Relaxed structures from a DFT study of a regular Si-O bond near the interface of HfO2/nitrided SiO2 on Si(001)

They can include metastable forms and reference structures, such as a clean host or a free molecule. Learned potentials proposed many of the starting structures, and made any amorphous part.

A reaction's end (H5Hf33N8O122Si124, net moment 1 μB), relaxed in r2SCAN:
292
Lattice="10.8885 0 0 0 10.8885 0 0.129 1.8907 38.3862" pbc="T T T"
O 2.243 8.223 0.049
Si 6.512 1.26 0.287
Si 1.668 2.227 0.257
Si 9.951 4.984 0.34
Si 7.012 7.477 0.317
Si 9.144 9.767 0.327
Si 4.707 10.56 0.407
Si 3.833 4.444 0.495
Si 1.206 7.155 0.812
Si 2.808 0.562 1.511
Si 5.529 3.154 1.492
Si 0.044 3.263 1.625
Si 8.227 5.961 1.626
Si 5.47 8.688 1.636
Si 8.109 0.416 1.764
Si 10.754 8.745 1.761
Si 2.713 5.856 1.979
Si 6.844 4.548 2.916
Si 1.398 10.108 2.929
Si 4.11 1.89 2.98
Si 9.544 1.871 2.958
Si 9.453 7.331 3.117
Si 4.127 7.353 3.064
Si 6.786 9.947 3.138
Si 1.307 4.497 3.205
Si 0.043 0.541 4.338
Si 8.18 3.222 4.339
Si 5.508 5.941 4.341
Si 5.411 0.495 4.384
Si 2.758 3.175 4.449
Si 10.842 5.951 4.447
Si 2.712 8.719 4.355
Si 8.136 8.645 4.509
Si 6.806 1.862 5.705
Si 4.121 4.603 5.72
Si 1.367 7.334 5.728
Si 9.561 10.055 5.723
Si 1.371 1.838 5.792
Si 9.491 4.571 5.778
Si 6.792 7.269 5.82
Si 4.056 10.044 5.767
Si 8.173 0.512 7.071
Si 5.458 3.223 7.079
Si 10.888 3.224 7.124
Si 2.743 5.962 7.07
Si 5.415 8.668 7.127
Si 10.885 8.678 7.091
Si 2.711 0.484 7.158
Si 8.156 5.921 7.164
Si 4.089 1.887 8.466
Si 9.502 1.856 8.468
Si 1.383 4.61 8.451
Si 6.78 4.562 8.486
Si 4.067 7.298 8.483
Si 9.55 7.303 8.476
Si 1.333 10.006 8.481
Si 6.816 10.046 8.454
Si 5.457 0.535 9.822
Si 10.863 0.491 9.818
Si 8.156 3.228 9.831
Si 2.736 3.261 9.831
Si 5.42 5.918 9.838
Si 0.044 5.957 9.845
Si 2.665 8.626 9.821
Si 8.16 8.654 9.809
Si 1.329 1.899 11.136
Si 4.042 10.016 11.078
Si 6.779 1.936 11.225
Si 9.549 4.579 11.165
Si 6.811 7.267 11.162
Si 9.534 9.988 11.178
Si 4.051 4.621 11.263
Si 1.392 7.271 11.285
Si 5.312 8.57 12.403
Si 2.693 11.395 12.41
Si 8.216 5.926 12.539
Si 8.169 11.398 12.452
Si 10.891 3.243 12.559
Si 5.442 3.336 12.65
Si 10.882 8.628 12.592
Si 2.768 5.969 12.738
Si 6.696 10.005 13.564
Si 3.983 1.882 13.808
Si 1.398 10.031 13.835
Si 9.521 1.802 13.861
Si 6.828 4.743 14.039
Si 9.539 7.274 13.994
Si 1.326 4.583 14.052
Si 4.279 7.244 14.095
Si 7.691 8.395 14.848
Si 5.185 11.13 14.91
Si 8.352 3.366 15.145
Si 3.015 8.941 15.133
Si 0.206 11.528 15.181
Si 2.4 2.862 15.251
Si 10.549 5.615 15.44
Si 6.355 6.597 15.543
O 9.506 4.391 15.646
O 4.118 10.081 15.553
O 1.272 1.752 15.762
H 7.992 9.126 16.098
O 5.942 0.865 16.197
O 10.393 10.745 16.45
H 3.072 3.37 16.472
O 7.798 2.714 16.557
O 2.312 8.58 16.583
O 10.827 5.957 17.049
O 7.589 6.651 17.011
Si 7.024 1.458 17.18
O 8.035 11.179 17.641
Si 9.463 10.407 17.705
O 2.351 6.334 17.847
Si 2.896 7.855 17.899
O 4.532 7.886 17.86
O 9.37 8.782 17.942
Si 8.139 7.705 18.091
Si 0.894 5.781 18.331
O 6.11 2.038 18.42
O 6.946 8.72 18.545
O 1.408 4.251 18.738
O 4.237 4.005 18.807
O 10.142 11.082 19.038
Si 5.519 8.252 19.083
Si 5.665 3.365 19.165
N 2.459 8.442 19.416
O 8.394 6.738 19.48
Si 2.802 4.33 19.574
O 0.31 6.487 19.7
N 6.837 4.342 19.757
O 2.906 11.174 19.934
O 5.761 6.91 19.988
O 4.937 9.457 20.002
Si 7.055 5.965 20.161
Si 3.33 9.627 20.222
O 8.388 1.933 20.378
Si 9.609 11.806 20.359
O 2.855 5.623 20.51
H 5.396 1.458 20.57
O 2.79 3.015 20.598
O 5.325 2.406 20.797
O 0.116 1.735 20.927
O 9.868 4.274 21.106
Hf 1.857 7.341 21.141
Hf 9.787 6.42 21.444
Hf 7.891 3.607 21.519
O 9.461 10.666 21.492
O 10.807 8.337 21.592
Hf 1.87 11.39 21.607
Si 3.916 2.783 21.708
N 7.642 5.731 21.749
N 2.721 9.436 21.848
Si 10.698 3.086 21.893
O 8.359 8.268 21.985
Si 9.612 9.247 22.213
O 0.694 5.96 22.269
O 3.477 1.439 22.48
O 1.16 3.396 22.645
O 4.162 4.007 22.703
O 9.431 2.585 22.784
O 3.047 6.793 22.821
O 5.529 8.202 23.075
Hf 7.176 7.18 23.296
O 7.043 3.366 23.373
Hf 2.191 5.04 23.392
O 1.355 11.296 23.541
O 9.279 6.4 23.686
Hf 3.689 8.544 23.693
O 9.72 9.595 23.797
O 1.49 8.387 24.321
Hf 5.382 4.119 24.529
Hf 3.068 1.278 24.61
O 4.94 2.107 24.595
Hf 8.407 2.3 24.572
O 6.423 5.872 24.767
O 7.13 11.575 24.766
O 1.119 5.681 24.966
Hf 0.579 9.988 24.995
O 3.618 10.283 25.044
O 2.068 3.017 25.094
O 3.642 4.912 25.081
O 7.517 8.306 25.105
O 9.841 11.834 25.111
O 9.939 3.673 25.219
Hf 9.972 5.667 25.358
Hf 8.331 10.103 25.392
O 3.779 7.624 25.493
Hf 0.356 2.308 26.005
Hf 1.973 7.248 26.023
O 1.515 11.506 26.04
O 9.965 9.461 26.334
O 7.739 2.587 26.444
Hf 5.791 1.422 26.471
O 5.35 3.602 26.585
Hf 6.924 6.849 26.564
O 3.682 1.621 26.708
O 8.522 5.763 26.655
Hf 3.243 3.809 26.839
O 1.469 9.08 26.766
O 10.91 6.697 27.052
Hf 3.087 10.407 27.22
O 7.717 10.889 27.295
O 5.585 8.181 27.355
O 1.423 3.262 27.618
O 2.651 5.915 27.612
O 5.117 10.638 27.562
O 10.246 1.812 27.655
O 5.858 5.754 27.931
O 8.092 8.201 28.045
Hf 10.078 8.464 28.037
Hf 8.305 1.818 28.289
O 6.222 1.964 28.415
O 3.096 8.775 28.642
Hf 6.572 9.549 28.561
Hf 4.407 7.162 28.651
O 1.942 11.231 28.685
O 3.901 3.807 28.84
Hf 5.951 3.917 28.835
Hf 0.918 5.707 28.863
Hf 0.745 1.976 29.225
O 7.939 3.591 29.349
O 10.325 10.01 29.279
O 0.563 7.645 29.374
O 10.721 4.075 29.547
O 5.609 8.315 29.861
Hf 1.544 9.587 29.946
O 9.537 1.691 29.993
O 2.114 5.683 30.335
O 4.692 6.024 30.342
O 7.363 10.489 30.283
O 2.01 2.877 30.619
Hf 3.446 4.364 30.814
O 5.529 3.562 30.898
Hf 9.318 3.671 30.941
O 0.859 11.61 30.952
O 8.8 5.563 31.136
O 3.044 9.813 31.15
Hf 9.742 10.914 31.227
O 0.208 9.279 31.657
Hf 5.483 7.459 31.757
Si 6.707 10.659 31.869
N 5.558 11.948 32.086
Si 6.047 2.658 32.174
O 7.729 2.764 32.315
O 0.161 4.12 32.346
Hf 1.197 2.271 32.421
N 5.724 9.375 32.399
Si 8.478 6.385 32.497
O 9.126 7.892 32.478
N 10.117 1.743 32.594
O 0.566 6.676 32.59
O 6.904 6.483 32.66
Si 10.719 8.125 32.715
Hf 4.001 10.461 32.663
N 8.183 10.972 32.664
O 3.088 3.861 32.823
O 3.99 6.934 32.895
Si 8.593 12.478 33.304
Si 10.902 5.363 33.378
O 5.577 3.451 33.508
O 2.613 12.043 33.495
O 9.305 5.593 33.665
O 2.887 9.466 33.965
Si 4.142 3.879 34.093
O 0.287 8.632 34.173
Si 3.956 6.801 34.503
O 1.05 2.528 34.826
O 0.728 5.053 34.795
Si 1.792 8.623 34.783
O 8.274 1.879 34.875
O 4.24 5.261 34.881
Si 2.498 1.751 35.024
O 2.463 7.167 35.014
O 3.681 2.807 35.219
O 5.124 7.701 35.202
Si 0.437 3.783 35.762
O 9.736 3.701 35.947
O 1.579 9.282 36.224
Si 8.674 2.528 36.331
O 2.49 11.673 36.269
O 4.227 9.711 36.598
Si 5.119 8.354 36.686
Si 2.717 10.197 36.885
O 7.384 3.11 37.14
O 1.214 3.698 37.151
O 6.564 8.741 37.284
O 9.556 12.405 37.261
H 9.576 6.363 37.423
H 4.607 12.098 37.376
O 4.424 7.267 37.636
O 8.231 10.492 38.237
O 2.894 5.265 38.254
O 0.358 8 38.37

A reaction's end (H5Hf33N8O122Si124, net moment 1 μB), relaxed in r2SCAN:
292
Lattice="10.8885 0 0 0 10.8885 0 0.129 1.8907 38.3862" pbc="T T T"
O 0.241 6.118 0.025
O 2.254 8.258 0.047
Si 1.678 2.245 0.242
Si 6.529 1.262 0.283
Si 7.026 7.471 0.309
Si 9.161 9.783 0.31
Si 9.966 4.99 0.351
Si 4.715 10.566 0.408
Si 3.865 4.455 0.515
Si 1.237 7.184 0.795
Si 2.824 0.577 1.513
Si 5.554 3.151 1.514
Si 0.069 3.274 1.642
Si 8.242 5.965 1.641
Si 5.489 8.696 1.637
Si 8.132 0.427 1.771
Si 10.776 8.764 1.761
Si 2.736 5.879 1.986
Si 6.87 4.55 2.932
Si 1.424 10.118 2.933
Si 4.132 1.892 2.988
Si 9.57 1.877 2.966
Si 9.481 7.343 3.113
Si 4.156 7.363 3.074
Si 6.812 9.954 3.136
Si 1.335 4.513 3.21
Si 0.073 0.549 4.353
Si 5.44 0.503 4.396
Si 8.21 3.229 4.357
Si 5.539 5.949 4.361
Si 2.743 8.733 4.368
Si 2.79 3.187 4.459
Si 10.871 5.967 4.458
Si 8.168 8.659 4.515
Si 6.838 1.866 5.718
Si 4.153 4.607 5.736
Si 1.401 7.344 5.738
Si 9.593 10.061 5.736
Si 1.406 1.849 5.801
Si 9.527 4.582 5.789
Si 6.835 7.281 5.829
Si 4.092 10.053 5.781
Si 8.208 0.52 7.091
Si 0.037 3.236 7.141
Si 5.494 3.23 7.104
Si 2.778 5.97 7.089
Si 0.034 8.686 7.111
Si 5.459 8.679 7.144
Si 2.75 0.498 7.178
Si 8.202 5.937 7.185
Si 4.127 1.894 8.495
Si 9.541 1.867 8.479
Si 1.421 4.618 8.471
Si 6.822 4.579 8.496
Si 4.114 7.303 8.492
Si 9.604 7.308 8.506
Si 1.374 10.016 8.494
Si 6.86 10.052 8.477
Si 10.906 0.504 9.836
Si 8.202 3.251 9.846
Si 2.714 8.629 9.834
Si 8.213 8.662 9.841
Si 5.501 0.538 9.856
Si 2.774 3.277 9.865
Si 5.467 5.932 9.866
Si 0.102 5.962 9.896
Si 4.08 10.008 11.101
Si 1.361 1.911 11.157
Si 6.824 1.964 11.231
Si 9.599 4.577 11.197
Si 6.874 7.264 11.19
Si 9.594 9.995 11.199
Si 4.097 4.641 11.291
Si 1.482 7.275 11.324
Si 5.377 8.581 12.44
Si 2.734 11.405 12.433
Si 8.227 11.436 12.45
Si 0.049 3.247 12.617
Si 8.283 5.933 12.594
Si 0.083 8.642 12.614
Si 5.465 3.336 12.675
Si 2.846 5.963 12.83
Si 6.728 10.074 13.54
Si 4 1.891 13.829
Si 9.558 1.8 13.898
Si 1.464 10.053 13.863
Si 9.656 7.282 14.014
Si 1.384 4.572 14.114
Si 6.883 4.697 14.066
Si 4.327 7.328 14.199
Si 7.846 8.518 14.754
Si 5.247 11.19 14.955
Si 8.381 3.322 15.248
Si 0.227 11.505 15.233
Si 2.439 2.843 15.332
Si 3.061 9.027 15.262
Si 6.527 6.711 15.39
O 9.516 4.426 15.525
Si 10.616 5.605 15.52
O 4.196 10.146 15.632
O 1.294 1.735 15.788
O 6.073 1.048 16.096
H 7.991 9.185 16.05
O 10.385 10.675 16.419
H 3.128 3.33 16.544
O 2.298 8.623 16.628
O 7.919 2.732 16.684
O 7.322 6.697 16.886
O 10.791 5.827 17.12
Si 7.055 1.491 17.287
O 8.029 11.13 17.578
O 2.279 6.301 17.744
Si 9.441 10.345 17.699
O 4.477 7.804 17.805
O 9.266 8.709 17.795
Si 2.843 7.794 17.944
Si 8.008 7.69 18.06
Si 0.915 5.685 18.409
O 6.074 1.975 18.456
O 6.831 8.714 18.457
O 1.483 4.163 18.744
O 4.279 3.953 18.828
O 10.161 10.967 18.998
Si 5.44 8.176 19.072
Si 5.692 3.293 19.319
O 8.328 6.694 19.32
N 2.409 8.338 19.446
Si 2.865 4.228 19.633
N 6.976 4.283 19.576
O 0.306 6.402 19.72
O 2.774 11.071 19.844
O 5.755 6.814 19.892
O 4.849 9.37 19.965
Si 7.062 5.858 20.101
O 8.483 1.89 20.226
Si 3.247 9.568 20.238
Si 9.666 11.744 20.332
O 2.841 5.564 20.502
O 2.915 2.909 20.647
O 0.15 1.708 20.867
O 5.512 2.71 20.932
O 9.833 4.239 21.012
Hf 1.813 7.267 21.215
O 9.519 10.598 21.447
Hf 7.769 3.381 21.517
Hf 9.737 6.301 21.534
O 10.78 8.224 21.598
Hf 1.962 11.533 21.584
N 7.588 5.682 21.703
Si 4.11 2.785 21.756
Si 10.696 3.098 21.806
N 2.702 9.429 21.862
O 8.328 8.233 21.958
Si 9.606 9.183 22.191
O 0.669 5.86 22.306
O 3.62 1.412 22.488
H 7.407 1.704 22.544
O 1.195 3.329 22.539
O 9.476 2.628 22.745
O 4.109 4.002 22.819
O 3.002 6.735 22.865
O 5.488 8.175 23.017
Hf 7.118 7.14 23.255
Hf 2.165 4.934 23.452
O 1.372 11.304 23.49
O 7.104 3.727 23.576
O 9.237 6.346 23.649
Hf 3.667 8.531 23.676
O 9.715 9.544 23.769
O 1.465 8.363 24.29
Hf 8.252 2.217 24.358
Hf 3.076 1.282 24.58
O 4.946 2.153 24.616
Hf 5.375 4.178 24.589
O 6.283 6 24.807
O 7.017 11.476 24.829
Hf 0.572 9.981 24.939
O 2.021 3.015 25.014
O 1.051 5.639 24.986
O 3.609 10.286 25.026
O 9.78 11.8 25.023
O 7.535 8.29 25.071
O 9.864 3.636 25.154
O 3.575 4.939 25.172
Hf 9.902 5.605 25.342
Hf 8.328 10.091 25.368
O 3.745 7.655 25.511
Hf 0.27 2.274 25.891
Hf 1.942 7.217 25.988
O 1.492 11.499 25.991
O 7.682 2.528 26.348
O 9.974 9.486 26.319
Hf 5.77 1.416 26.451
O 5.326 3.616 26.637
O 8.453 5.729 26.635
Hf 6.903 6.889 26.556
O 3.64 1.631 26.681
O 1.459 9.056 26.74
Hf 3.192 3.766 26.831
O 10.849 6.686 27.055
Hf 3.059 10.396 27.184
O 7.733 10.879 27.329
O 5.566 8.221 27.351
O 10.226 1.782 27.581
O 1.365 3.246 27.559
O 5.087 10.655 27.57
O 2.611 5.969 27.657
O 5.827 5.79 27.944
O 8.079 8.214 28.025
Hf 10.063 8.473 27.998
Hf 8.28 1.855 28.177
O 6.216 1.961 28.411
Hf 6.56 9.575 28.549
Hf 4.372 7.191 28.62
O 3.077 8.817 28.656
O 1.908 11.233 28.653
O 3.85 3.823 28.833
Hf 5.906 3.924 28.784
Hf 0.885 5.746 28.848
Hf 0.701 1.97 29.145
O 7.905 3.641 29.296
O 10.303 10.017 29.264
O 0.553 7.68 29.362
O 10.682 4.087 29.495
O 9.496 1.708 29.935
O 5.6 8.323 29.855
Hf 1.503 9.6 29.92
O 4.596 6.065 30.341
O 7.378 10.446 30.321
O 2.014 5.662 30.38
O 1.968 2.867 30.57
Hf 9.269 3.699 30.845
Hf 3.39 4.377 30.777
O 5.49 3.576 30.883
O 0.81 11.608 30.912
O 8.806 5.603 31.131
O 2.968 9.779 31.2
Hf 9.679 10.925 31.173
Hf 5.462 7.459 31.72
O 0.13 9.289 31.653
Si 6.687 10.645 31.875
Si 6.008 2.654 32.136
N 5.525 11.937 32.057
Hf 1.157 2.258 32.343
O 7.689 2.772 32.293
O 0.149 4.119 32.322
N 5.694 9.369 32.413
Si 8.451 6.38 32.506
N 10.085 1.748 32.563
O 6.872 6.469 32.645
O 0.527 6.696 32.617
O 9.084 7.892 32.574
Hf 3.982 10.461 32.647
Si 10.682 8.149 32.731
N 8.148 10.979 32.685
O 3.048 3.856 32.806
O 3.97 6.968 32.897
Si 10.872 5.351 33.348
Si 8.566 12.5 33.262
O 5.537 3.412 33.501
O 2.553 12.044 33.479
O 9.275 5.556 33.665
Si 4.105 3.869 34.059
O 2.935 9.509 34.067
O 0.312 8.671 34.176
Si 3.95 6.792 34.486
O 0.707 5.048 34.779
Si 1.808 8.628 34.788
O 8.277 1.927 34.861
O 0.99 2.498 34.888
O 4.231 5.251 34.862
Si 2.454 1.747 34.996
O 2.468 7.166 35.031
O 3.622 2.819 35.21
O 5.123 7.675 35.227
Si 0.426 3.796 35.753
O 9.731 3.744 36.023
Si 8.672 2.552 36.303
O 1.594 9.236 36.27
O 2.504 11.663 36.253
Si 5.139 8.351 36.681
O 4.256 9.711 36.663
Si 2.729 10.193 36.861
O 7.382 3.112 37.156
O 1.207 3.75 37.163
O 6.594 8.741 37.286
O 9.537 12.41 37.255
H 9.592 6.367 37.44
H 4.604 12.114 37.379
O 4.492 7.275 37.69
O 2.92 5.279 38.296
O 8.26 10.482 38.281

A reaction's end (H5Hf33N8O122Si124, net moment 1 μB), relaxed in r2SCAN:
292
Lattice="10.8885 0 0 0 10.8885 0 0.129 1.8907 38.3862" pbc="T T T"
O 0.247 6.111 0.004
O 2.254 8.237 0.047
Si 6.527 1.259 0.291
Si 1.679 2.233 0.254
Si 7.026 7.472 0.321
Si 9.16 9.771 0.324
Si 9.969 4.986 0.352
Si 4.72 10.56 0.416
Si 3.855 4.447 0.506
Si 1.23 7.166 0.811
Si 2.823 0.567 1.516
Si 5.55 3.153 1.503
Si 0.066 3.267 1.638
Si 8.244 5.962 1.638
Si 5.489 8.69 1.645
Si 8.129 0.419 1.77
Si 10.774 8.751 1.764
Si 2.735 5.865 1.985
Si 6.866 4.547 2.929
Si 1.42 10.11 2.937
Si 4.129 1.89 2.987
Si 9.566 1.872 2.968
Si 9.476 7.335 3.122
Si 4.151 7.354 3.078
Si 6.809 9.95 3.144
Si 1.332 4.503 3.213
Si 0.068 0.543 4.35
Si 5.434 0.498 4.391
Si 8.204 3.224 4.352
Si 5.535 5.942 4.359
Si 2.736 8.723 4.367
Si 2.783 3.179 4.458
Si 10.867 5.957 4.456
Si 8.163 8.651 4.515
Si 6.83 1.862 5.717
Si 4.147 4.6 5.736
Si 1.394 7.336 5.741
Si 9.588 10.056 5.735
Si 1.399 1.842 5.803
Si 9.52 4.575 5.789
Si 6.827 7.275 5.832
Si 4.084 10.047 5.78
Si 8.2 0.513 7.082
Si 0.029 3.229 7.136
Si 5.486 3.222 7.098
Si 2.771 5.963 7.083
Si 0.026 8.679 7.106
Si 5.449 8.672 7.138
Si 2.741 0.489 7.173
Si 8.194 5.93 7.18
Si 4.117 1.886 8.492
Si 9.529 1.859 8.475
Si 1.414 4.611 8.468
Si 6.81 4.573 8.495
Si 4.104 7.298 8.49
Si 9.593 7.304 8.504
Si 1.362 10.009 8.494
Si 6.849 10.048 8.472
Si 5.49 0.532 9.847
Si 10.891 0.497 9.827
Si 8.189 3.243 9.833
Si 2.704 8.622 9.825
Si 8.198 8.658 9.83
Si 2.761 3.265 9.855
Si 5.453 5.923 9.856
Si 0.095 5.958 9.881
Si 4.068 10.002 11.098
Si 1.349 1.9 11.153
Si 6.813 1.957 11.226
Si 9.589 4.573 11.182
Si 6.854 7.261 11.183
Si 9.575 9.991 11.195
Si 4.085 4.628 11.286
Si 1.47 7.271 11.318
Si 5.366 8.576 12.429
Si 2.716 11.393 12.416
Si 8.209 11.43 12.444
Si 10.921 3.243 12.591
Si 8.271 5.928 12.559
Si 0.066 8.635 12.597
Si 5.454 3.327 12.665
Si 2.831 5.953 12.812
Si 6.707 10.074 13.545
Si 3.981 1.879 13.817
Si 9.54 1.806 13.888
Si 1.438 10.046 13.858
Si 6.879 4.705 14.048
Si 9.635 7.272 13.993
Si 1.36 4.57 14.101
Si 4.305 7.322 14.191
Si 7.826 8.501 14.736
Si 5.197 11.166 14.941
Si 8.368 3.337 15.214
Si 3.025 9 15.232
Si 0.209 11.514 15.2
Si 2.414 2.838 15.299
Si 6.49 6.709 15.357
Si 10.591 5.604 15.491
O 9.508 4.411 15.603
O 4.152 10.12 15.636
O 1.274 1.733 15.789
H 7.984 9.153 16.043
O 5.987 1.004 16.13
O 10.362 10.695 16.411
H 3.102 3.329 16.513
O 7.851 2.736 16.642
O 2.272 8.581 16.621
O 7.27 6.717 16.899
O 10.79 5.88 17.104
Si 7.008 1.496 17.245
O 7.997 11.156 17.589
Si 9.412 10.372 17.669
O 2.288 6.274 17.822
O 4.461 7.814 17.824
O 9.249 8.736 17.817
Si 2.829 7.788 17.932
Si 7.979 7.72 18.022
O 6.058 2.002 18.449
Si 0.872 5.694 18.395
O 6.818 8.749 18.476
O 1.405 4.166 18.782
O 4.21 3.951 18.858
O 10.119 11.01 18.987
Si 5.422 8.223 19.068
Si 5.639 3.3 19.294
O 8.295 6.726 19.313
N 2.398 8.338 19.45
Si 2.792 4.222 19.65
N 6.896 4.333 19.579
O 0.264 6.404 19.732
O 2.727 11.079 19.841
O 5.722 6.881 19.942
O 4.826 9.42 19.963
Si 7.023 5.92 20.073
Si 3.224 9.581 20.228
O 8.412 1.917 20.272
Si 9.598 11.756 20.312
O 2.789 5.528 20.572
O 2.839 2.896 20.677
O 0.088 1.694 20.896
O 5.474 2.702 20.913
O 9.784 4.23 21.093
Hf 1.805 7.286 21.199
Hf 7.735 3.52 21.443
O 9.403 10.6 21.414
Hf 9.745 6.336 21.492
O 10.773 8.265 21.592
Hf 1.936 11.537 21.578
Si 4.075 2.773 21.739
N 7.58 5.693 21.677
Si 10.605 3.037 21.867
N 2.689 9.443 21.863
O 8.33 8.22 21.96
Si 9.583 9.206 22.173
H 6.985 11.807 22.229
O 0.643 5.891 22.31
O 3.603 1.405 22.49
O 1.074 3.329 22.625
O 9.331 2.504 22.727
O 4.077 3.986 22.809
O 2.988 6.752 22.865
O 5.481 8.171 23.039
Hf 7.12 7.145 23.248
O 7.01 3.428 23.4
Hf 2.148 4.95 23.417
O 1.358 11.312 23.498
O 9.222 6.351 23.657
Hf 3.65 8.537 23.668
O 9.696 9.595 23.749
O 1.449 8.371 24.304
Hf 8.357 2.304 24.537
Hf 3.07 1.277 24.586
O 4.939 2.121 24.624
Hf 5.348 4.136 24.555
O 6.378 5.892 24.763
O 7.091 11.571 24.776
Hf 0.563 9.997 24.941
O 2.047 3.022 25.047
O 1.081 5.649 24.984
O 3.592 10.28 25.03
O 3.606 4.932 25.145
O 7.504 8.297 25.057
O 9.813 11.835 25.072
O 9.905 3.659 25.17
Hf 9.936 5.648 25.34
Hf 8.312 10.098 25.347
O 3.745 7.655 25.508
Hf 0.327 2.295 25.959
Hf 1.944 7.236 26.001
O 1.494 11.504 26.005
O 9.949 9.485 26.291
O 7.716 2.588 26.434
Hf 5.774 1.421 26.474
Hf 6.917 6.863 26.541
O 5.331 3.602 26.617
O 8.487 5.734 26.634
O 3.653 1.62 26.698
Hf 3.216 3.792 26.844
O 1.432 9.073 26.753
O 10.867 6.7 27.045
Hf 3.064 10.399 27.192
O 5.584 8.198 27.331
O 7.706 10.894 27.279
O 10.227 1.807 27.623
O 1.395 3.244 27.587
O 2.619 5.94 27.637
O 5.096 10.64 27.556
O 5.846 5.771 27.922
O 8.097 8.214 28.001
Hf 10.086 8.493 27.993
Hf 8.289 1.821 28.263
O 6.212 1.959 28.424
Hf 6.57 9.558 28.534
Hf 4.39 7.18 28.616
O 3.085 8.796 28.631
O 1.921 11.234 28.662
O 3.876 3.819 28.84
Hf 5.93 3.922 28.806
Hf 0.895 5.739 28.861
Hf 0.723 1.975 29.192
O 7.921 3.609 29.329
O 10.312 10.029 29.261
O 0.558 7.678 29.357
O 10.7 4.087 29.516
O 5.61 8.32 29.836
Hf 1.526 9.599 29.929
O 9.526 1.707 29.977
O 4.632 6.056 30.325
O 7.369 10.488 30.273
O 2.051 5.674 30.364
O 1.986 2.879 30.597
Hf 3.416 4.379 30.797
O 5.517 3.587 30.888
Hf 9.297 3.698 30.895
O 0.844 11.61 30.933
O 8.81 5.597 31.122
O 3.016 9.797 31.16
Hf 9.722 10.92 31.206
O 0.176 9.281 31.644
Hf 5.47 7.468 31.724
Si 6.697 10.665 31.848
Si 6.036 2.667 32.149
N 5.545 11.956 32.056
O 7.72 2.773 32.302
O 0.145 4.118 32.336
Hf 1.18 2.267 32.391
N 5.713 9.382 32.38
Si 8.466 6.394 32.492
O 9.109 7.902 32.522
N 10.113 1.729 32.594
O 6.889 6.486 32.632
O 0.544 6.683 32.601
Hf 3.996 10.47 32.643
Si 10.707 8.139 32.72
N 8.164 10.98 32.657
O 3.075 3.864 32.813
O 3.99 6.952 32.891
Si 8.583 12.486 33.286
Si 10.881 5.358 33.366
O 5.566 3.441 33.499
O 2.595 12.048 33.484
O 9.283 5.58 33.658
O 2.92 9.488 33.998
Si 4.133 3.879 34.075
O 0.309 8.659 34.166
Si 3.962 6.802 34.492
O 1.035 2.521 34.847
O 0.712 5.053 34.788
Si 1.81 8.632 34.778
O 8.276 1.893 34.869
O 4.242 5.261 34.868
Si 2.489 1.752 35.01
O 2.472 7.171 35.013
O 3.667 2.815 35.21
O 5.132 7.694 35.212
Si 0.436 3.789 35.76
O 9.737 3.711 35.975
O 1.594 9.269 36.236
Si 8.677 2.53 36.321
O 2.508 11.671 36.26
O 4.247 9.711 36.625
Si 5.134 8.351 36.687
Si 2.73 10.198 36.876
O 7.389 3.104 37.149
O 1.215 3.724 37.156
O 6.581 8.738 37.292
O 9.554 12.401 37.258
H 9.593 6.362 37.439
H 4.617 12.1 37.386
O 4.454 7.267 37.656
O 2.914 5.268 38.275
O 8.25 10.486 38.26
